compound & space group & theory & mean interband ε2 from 800 to 2500 nm \\
\hline
CaNi2In9 & P6/mmm & r²SCAN & 63 \\